Calculated properties

Ag3NaI4 in P-43m, +1.5% biaxial strain in the (001) plane, other dimensions held
functional: PBEsol
theoretical minimum direct band gap: 1.659 eV

Ti3HfC2N2 in Pmm2
functional: PBEsol
E_form: -1.47 eV per atom

MgScAlO4 in R3m, +1% biaxial strain in the (0001) plane
functional: PBE
static dielectric constant ε_0: 14.2

TlBiS3 in R3c, at 0.5 GPa
functional: PBE
theoretical energy gap: 0.82 eV

cubic TiSrO3, on the lattice of CaTiO3
functional: PBE
average nearest-neighbor distance ⟨d_NN⟩: 2.104 Å
average of the 12 shortest interatomic distances from the Sr site: 2.748 Å

AgZrSiAs in P4/nmm
functional: SevenNet-l3i5 (machine-learned potential)
V/N: 18.0 Å3/atom

In2CdGe2 in I41/amd
functional: rSCAN
density of states N(E) averaged over approximately E_F ± 0.2 eV: 0.414 states/eV per atom

Y3O4Cl in P4/mmm
functional: PBE
V/N: 17.3 Å3/atom

Al2Ru4NbTi in P4/mmm, +2% biaxial strain in the (001) plane
functional: vdW-DF
V/N: 15.4 Å3/atom

SiC in C2/m
functional: PBEsol
G_VRH: 153.2 GPa
aggregate Young's modulus Y (VRH): 365.8 GPa
Poisson's ratio (Voigt–Reuss–Hill average): 0.194
polycrystalline P-wave velocity: 11.41 km/s
shear sound speed (polycrystalline): 7.030 km/s
Debye temperature derived from elastic moduli: 1047 K
experimental value: SiC (3C, F-43m): Debye temperature 1200 K (quoted as acoustic-phonon Debye temperature, approximate); SiC (6H, P63mc): Poisson's ratio 0.17; SiC (alpha, P63mc): Young's modulus 483 GPa (single crystal, whisker, along its axis); SiC (phase not stated): longitudinal speed of sound 12000 m/s, or 12 km/s (ceramic, sintered), transverse speed of sound 7.49 km/s; SiC (α, P63mc): shear modulus 191 GPa (polycrystal, dynamic resonance)

AlGa4In2P7 in Imm2
functional: PBEsol
harmonic average of the effective mass of holes over crystal directions: 0.239 m_e

Ti3HfO8 in C222, -1.5% biaxial strain in the (100) plane
functional: LDA
theoretical energy gap: 2.15 eV

PtIrCoRuSi8 in Pmm2, -1.2% biaxial strain in the (001) plane
functional: PET-OMat-S (machine-learned potential)
V/N: 14.9 Å3/atom

MgSnHgO3 in Pmm2, at 12 GPa
functional: MACE-MPA-0 (machine-learned potential)
V/N: 12.8 Å3/atom

CrScC2 in Cmcm
functional: PBE
a-axis lattice constant: 3.243 Å
b lattice parameter: 5.650 Å
cell parameter along the c axis: 9.037 Å

SrCaZr2O6 in I-42m
functional: PBEsol
V/N: 13.4 Å3/atom

Ga2InScO6 in P-3m1
functional: revTPSS
CBM effective mass: 0.29 m_e

PbCP2H5I3 in Amm2
functional: r2SCAN
CBM effective mass: 0.32 m_e

BaCaNb2O6 in P4/mmm, +3.6% shear strain between [001] and [110]
functional: MACE-MPA-0 (machine-learned potential)
strain energy: 2.150 meV/atom
stress in shear: 1.407 GPa

Ir2NiRuAl4 in Cmmm
functional: PBEsol
ρ: 10.47 g/cm³
average nearest-neighbor distance ⟨d_NN⟩: 2.541 Å
a-axis lattice constant: 5.890 Å
b lattice parameter: 11.80 Å
cell parameter along the c axis: 2.977 Å
average of the 8 shortest interatomic distances from the Ru site: 2.534 Å

Sr3AsSb in Pm-3m, at 2 GPa
functional: revTPSS
CBM effective mass: 0.06 m_e

VZr3CN3 in Amm2
functional: MACE-MPA-0 (machine-learned potential)
V/N: 11.6 Å3/atom

Ga3InSe3S in P3m1, +2.25% biaxial strain in the (0001) plane, other dimensions held
functional: PBE+D3(BJ)
theoretical minimum direct band gap: 0.388 eV

Pb2ScTaO6 in Pmm2
functional: PBE
ρ: 8.614 g/cm³
average nearest-neighbor distance ⟨d_NN⟩: 2.061 Å
a-axis lattice constant: 4.046 Å
b lattice parameter: 8.197 Å
cell parameter along the c axis: 4.280 Å
average of the 12 shortest interatomic distances from the Pb site: 2.947 Å